First-principles data

Formula	Space group	Functional	Calculated lowest direct bandgap [eV]	Direction-averaged hole mass m_h (harmonic mean) [m_e]	Isotropic shear modulus μ (Hill approximation) [GPa]	Aggregate Young's modulus Y (VRH) [GPa]	c11 [GPa]	c12 [GPa]
lithium strontium gold oxide LiSr2AuO4	P4/mmm	HSE03+SOC	2.879	1.416	47.22	121.6	248.5	46.40